Simulation summary

compound, symmetry, theory, theoretical band-gap energy [eV]
trigonal CsKSnF6, P312, HSE06, 7.83